Ag3Au3Zn4 in C2/m / DFT-HSE06 / D(E) averaged from about 0.4 eV below to about 0.4 eV above EF: 0.230 states/eV per atom
rhombohedral Ge4As7N in R3, no. 146, on the lattice of Si4As7N / DFT-HSE06 / D(E) averaged from about 0.4 eV below to about 0.4 eV above EF: 0.185 states/eV per atom
tetragonal ScInBiO2 in I4mm, no. 107 / DFT-PBEsol / D(E) averaged from about 0.4 eV below to about 0.4 eV above EF: 0.217 states/eV per atom / highest phonon frequency at q = 0 for the cell used in the calculation: 671.4 1/cm
Ti3Pd in Pm-3n / DFT-HSE06 / D(E) averaged from about 0.4 eV below to about 0.4 eV above EF: 0.871 states/eV per atom / highest phonon frequency at q = 0 for the cell used in the calculation: 285.4 1/cm
monoclinic TaAl2F8 in C2/m, no. 12 / r2SCAN+rVV10 (remark: doubtful: a missing or small moment may come from starting with too little spin, or none) / D(E) averaged from about 0.4 eV below to about 0.4 eV above EF: 0.437 states/eV per atom
monoclinic Y2ScPt6Pd3 in C2/m, no. 12, -0.75% biaxial strain in the (010) plane / DFT (LDA) / D(E) averaged from about 0.4 eV below to about 0.4 eV above EF: 0.692 states/eV per atom
orthorhombic ZrMn2Co2Cu in Imm2, no. 44 / DFT-PBEsol (remark: not the ground state) / D(E) averaged from about 0.4 eV below to about 0.4 eV above EF: 1.186 states/eV per atom / spin polarisation of the electronic states near the Fermi level: 7.25 % / shear modulus (VRH average): 76.39 GPa / polycrystalline Young's modulus (Hill): 201.8 GPa / highest phonon frequency at q = 0 for the cell used in the calculation: 352.5 1/cm / largest atomic spin magnetic moment: 1.193 μB
tetragonal ordered Pd2Si0.75Ge0.25 in I4mm, no. 107 / DFT-r2SCAN / D(E) averaged from about 0.4 eV below to about 0.4 eV above EF: 0.174 states/eV per atom / highest phonon frequency at q = 0 for the cell used in the calculation: 423.8 1/cm / energy relative to the composition-weighted average of Pd2Si and Pd2Ge in their P4/nmm forms: 2.557 meV/atom
MoTiSiGe3 in C2 / GAM / D(E) averaged from about 0.4 eV below to about 0.4 eV above EF: 0.479 states/eV per atom
monoclinic Si2GeC in C2/m, no. 12 / vdW-DF3-opt2 / D(E) averaged from about 0.4 eV below to about 0.4 eV above EF: 0.125 states/eV per atom
V3SnC2 in P63/mmc, on the lattice of V3AlC2 / optB86b-vdW / D(E) averaged from about 0.4 eV below to about 0.4 eV above EF: 0.730 states/eV per atom
monoclinic Ti3Zn2CuGa6 in C2/m, no. 12 / DFT-HSE06 / D(E) averaged from about 0.4 eV below to about 0.4 eV above EF: 0.251 states/eV per atom / shear modulus (VRH average): 78.30 GPa / polycrystalline Young's modulus (Hill): 192.6 GPa / highest phonon frequency at q = 0 for the cell used in the calculation: 293.3 1/cm / polycrystalline Poisson's ratio ν (Hill average): 0.230 / polycrystalline longitudinal elastic wave velocity vl: 5.619 km/s